Simulation summary

Calculations on the reaction RhCl(PF3)2* → Rh(PF3)2* + Cl* on Rh(211) precovered with 5.6 Al per nm² (1.78 nm² cell) with rev-vdW-DF2 (remark: this method missed its lab check on clean surfaces' barriers; an adsorbed state may be short-lived; it may split as it lands) yield a transition-state energy relative to the adsorbed reactant of 0.01 eV.
Calculations on CH₃CH(CH₃)OH* → CH₃CH(CH₃)O* + H* on Ir(111) precovered with 2.9 PF₃/nm² (simulation cell of 1.03 nm² in the surface plane) with rev-vdW-DF2 (remark: this method missed its lab check on clean surfaces' barriers) yield a transition-state energy relative to the adsorbed reactant of 0.74 eV and a transition-state energy relative to that on the clean surface, both referenced to the gas phase of -0.04 eV.
With RPBE//rev-vdW-DF2, we obtain for the reaction Ru(EtCp)(dmpd)* → Ru(dmpd)* + (EtCp)* on Ru(10-15) precovered with 5.9 O per nm² (1.69 nm² cell, dmpd: 2,4-dimethylpentadienyl) (remark: the layer rearranges into a higher form than its reference, and a lower one may exist; the barrier may be far too high, as the path may not begin at the reactant's lowest pose; the search may have missed a lower arrangement of the layer) a transition-state energy relative to the adsorbed reactant of 2.26 eV.
With RPBE//rev-vdW-DF2, we obtain for Mo(C₆H₆)₂* → Mo(C₆H₆)* + C₆H₆* on CO-precovered Mo(321) (6.6 CO/nm²) (simulation cell of 1.67 nm² in the surface plane) (remark: a bond is so stretched that an adsorbate may be little more than its pieces; the saddle has no imaginary mode on a rigid slab; a lower path may have been missed; the reactant is unbound in this method, so this means little) a transition-state energy relative to the adsorbed reactant of 0.79 eV.